Calculated properties

## free film of α-PbO2-type (Pbcn) TiO2, μ$_{H2O}$ − E$_{H2O}$(gas) = -1.0 eV at 0 K, bulk plus surface energy terms only
LDA on r2SCAN+rVV10 geometries results
remark: the same calculation in r2SCAN+rVV10 missed its lab check; probably wrong, as the bulk phases come out in the wrong order; rough under about 2 nm
thickness above which it is more stable than the rutile (P42/mnm) phase (at that phase's density): 0.92 nm